We ran PBEsol on rescaled r2SCAN geometries on a free-standing 0.43 nm diameter [100] nanowire of RhSi (space group Pnma) (6 atoms per repeat, as Rh3Si3) (remark: partly reconstructed from the ideal cut) and found that its density of states at the Fermi level is 0.287 states/(eV atom).
When the reaction RuO4 → RuO3* + O* (dissociative adsorption) on clean (110) surface of W (periodic surface cell, 1.13 nm²) is calculated with RPBE//r2SCAN+rVV10 (remark: r2SCAN+rVV10 missed its lab check on barriers; a higher saddle may lie on the way; a lower path may exist; a structure isn't fully relaxed; other bonds change too; the path was followed in a higher electronic state; the saddle covers only a later part of the step), the transition-state energy (relative to the separated reactants) is -6.07 eV and the reverse barrier is 0.90 eV.
We ran r²SCAN on a Ga atom (bonded to 4 O; 3.00 Å from the defect) at an O vacancy holding two H (charge +2; as one H on metal and a hydroxyl; the missing O was bonded to 2 Ga and 2 Zn; nearest metals Ga at 1.8 Å, Zn at 2.6 Å, Zn at 2.9 Å, Ga at 3.0 Å and Zn at 3.1 Å) in amorphous Ga-Zn mixed oxide with a molar Ga-to-Zn ratio of 1:1 (remark: such values missed their lab check; a learned potential made the glass) and found that its quadrupole coupling C_Q of ⁷¹Ga is -25.4 MHz and its field-gradient asymmetry η is 0.16.
When the reaction Al-O + CH3OH → Al-OCH3 + H-O of one molecule with one Al-O bond in amorphous-phase Al₂O₃ (one site chosen for a low-lying transition state, bond length 2.08 Å, 5 O on the attacked Al, 3 Al on the leaving O at 88° and 125° to the bond, molecule alongside prior to reaction) is calculated with r2SCAN+rVV10 (remark: a learned potential made the glass; other bonds change too), the Bader charge of the attacked Al is 2.51 e, the Bader charge of the leaving O is -1.63 e, the Bader charge of the molecule's O is -1.35 e and the Bader charge of the transferred H is 0.64 e.
We ran rev-vdW-DF2//r2SCAN+rVV10 on the reaction HfCl4 → HfCl3* + Cl* at a full inhibitor layer of HCOOH (bound by HCOOH → CHO2* + ½ H2; 7.6 per nm²) on bare ruthenium(0001) (simulation cell cross-section 1.57 nm²) (remark: not checked against measurements; the inhibitors move aside, over an unknown barrier) and found that its reaction energy (from the separated reactants to the adsorbed products) is -0.18 eV.
When the reaction Si-O + NH3 → Si-NH2 + H-O of one molecule with one Si-O bond in amorphous Si4O5N2 (at one 1.67 Å bond picked for a low transition state and for a low product, with the attacked Si bonded to 3 O and 1 N, and the leaving O to 2 Si at an angle of 91° to the bond) is calculated with r2SCAN on r2SCAN+rVV10 geometries (remark: barely checked against measurements; a learned potential made the glass; other bonds change too; probably about 0.2 eV too low, to judge by coupled cluster on molecules; the highest of 2 saddles; the molecule is no longer intact at the start), the activation barrier (from the molecule's lowest state beside the bond) is 0.93 eV.
We ran rev-vdW-DF2//r2SCAN+rVV10 on the etch step *TiF + *F → TiF2(g) (the Ti is an adatom, and takes F from the terrace) on Ti(0001) with 7.6 F/nm² on the terrace (1.19 nm^2 surface supercell) (remark: not checked against measurements; its electronic state is in doubt; r2SCAN+rVV10's magnetism here may be an artefact; the initial surface has a lower form) and found that its reaction energy (to the adsorbed products, before desorption) is 0.22 eV and its reaction energy (to the adsorbed product in its lowest form found) is 0.03 eV.
When AlMe2(OiPr) adsorbed on dried amorphous SiO2, with strained, exposed Si and 1.4 free OH per nm² (coverage 0.69 per nm², intact) is calculated with r2SCAN+rVV10 (remark: one small patch, and a learned potential made the glass; the surface is metastable, as it has a lower form; at best metastable, as a reacted form is lower in r2SCAN+rVV10), the deformation energy of the surface is 1.98 eV, the deformation energy of the adsorbate is 0.92 eV, the interaction energy of the deformed adsorbate and surface is -5.29 eV and the nonlocal dispersion term of the adsorption energy is -0.45 eV.
When the gas-phase ion-pair formation e⁻ + RhMeF2 → RhF2⁻ + CH3⁺ + e⁻ is calculated with ωB97M-V//ωB97X-D3(BJ) (remark: not checked against measurements), the thermochemical threshold energy at 0 K is 8.95 eV.
We ran transition-state theory on r2SCAN+rVV10 on the reaction O-[C3H9Si]* + HfCl4 → O-HfCl3* + [C3H9Si]Cl at a full inhibitor layer of (dimethylamino)trimethylsilane (bound by SiMe3(NMe2) + H* → SiC3H9* + C2H7N; 2.5 per nm²) on disordered RuO2 layer on Ru(0001), with 3.8 OH per nm² (a model of ruthenium's native oxide) (1.57 nm² cell, gas at 10 Pa) (remark: not checked against measurements; one patch of a glass that a learned potential made; with estimated vibrations) and found that its log10 of the net rate per site in s⁻¹, ignoring competing reactions (150 °C) is -24.4, its log10 of the net rate per site in s⁻¹, ignoring competing reactions (250 °C) is -20.1 and its log10 of the net rate per site in s⁻¹, ignoring competing reactions (350 °C) is -17.1.
When interstitial H in Si2N2O (space group Cmc21) (charge 0, spin 1/2, about Cs symmetry, nucleus: O with 2 Si at 1.62 Å, 2.44 Å from the atom with the most spin) is calculated with r2SCAN on HSE06 geometries (remark: this charge is never the stable one; in a test radical the isotropic part was over 25% off the all-electron value), the isotropic ¹⁷O hyperfine coupling a is -18.8 MHz and the axial ¹⁷O hyperfine coupling b (A∥ = a + 2b) is -4.07 MHz.
We ran ωB97M-V//ωB97X-D3(BJ) on the gas-phase ion-pair formation e⁻ + Te2 → Te⁺ + Te⁻ + e⁻ (parent molecule: ditellurium) (remark: not checked against measurements) and found that its thermochemical threshold energy at 0 K is 9.24 eV.
When an O atom (bonded to 1 In, 1 Ga and 2 Zn; 3.86 Å from the defect) at interstitial H (charge -1; as a hydroxyl; nearest metals In at 2.5 Å, Zn at 2.7 Å, Zn at 2.7 Å, Zn at 2.7 Å and Zn at 2.7 Å) in a-InGaZnO (In:Ga:Zn = 1:1:4) is calculated with r²SCAN (remark: such values missed their lab check; a learned potential made the glass; metals trap two of the electrons, and in HSE06 such forms are almost never as stable as charge +1; includes a lasting rearrangement of the glass), the quadrupole coupling C_Q of ¹⁷O is -3.55 MHz and the field-gradient asymmetry η is 0.54.
We ran RPBE on SrMg (space group No. 221) and found that its lattice constant a is 4.252 Å.
We ran ωB97M-V//ωB97X-D3(BJ) on the gas-phase dissociative ionization e⁻ + GaMe2(vinyl) → GaMe2 + C2H3⁺ + 2 e⁻ (remark: not checked against measurements) and found that its thermochemical threshold energy at 0 K is 12.07 eV.
We ran one-shot HSE06 on r2SCAN+rVV10 orbitals and geometries on a T-phase (P42/nmc) Hf₀.₅Zr₀.₅O₂ (001) film with 2 layers of metal ions and vacuum on both sides (indexed with a = 3.6 Å, b = 3.6 Å, c = 5.2 Å, alternating Hf/Zr planes, unpassivated, symmetry imposed) (remark: this method missed its lab check; keeps its phase only while its symmetry is held; the k-mesh can miss a band edge) and found that its ionisation energy (from the bulk band edge, mean of both faces) is 8.21 eV.